DFT results

4H-SiC (P63mc) with V on 6.25% of the Si sites (3.0×10²¹ cm⁻³) (periodic array of neutral dopants, site beside 4 C (quasi-cubic), at the undoped r2SCAN lattice, no spin-orbit coupling) was studied in TASK on r2SCAN geometries (remark: not checked against measurements), where its lowest maj.-spin V d-level centroid in the CB, E − E_VBM equals 3.24 eV, its bottom of the lowest V d level in the majority-spin channel of the conduction band, relative to the valence band maximum equals 2.59 eV, its upper band edge of the lowest majority-channel V d state in the conduction band relative to the VBM equals 3.67 eV, its degree of filling of the lowest majority-spin vanadium d impurity level in the conduction band equals 0.0 % and its V-projected weight of the lowest spin-majority V d state in the conduction band equals 63 %.